* LiAgSn2F10·2H2O(001) slab [P1]: r²SCAN (remark: may be polar) surface energy γ 0.23 J/m²
* LiSrCuSnSe4(100) slab [I-4]: r2SCAN+rVV10 (remark: perhaps lowered by a distortion) surface energy γ 0.44 J/m²
* CsBI4(210) slab [Pnma]: r²SCAN surface energy γ 0.05 J/m²
* TiCrIr2 [I4/mmm], (112) surface: r²SCAN surface energy γ 2.16 J/m²
* FePd(010) slab [P21/m]: r²SCAN surface energy γ 1.75 J/m²
* NaCaAs(211) slab [F-43m]: r²SCAN surface energy γ 0.77 J/m²
* LiScO2(100) slab [I41/amd]: r²SCAN surface energy γ 1.05 J/m²
* Ag3SbS4(001) slab [I-42m]: r2SCAN+rVV10 surface energy γ 0.37 J/m²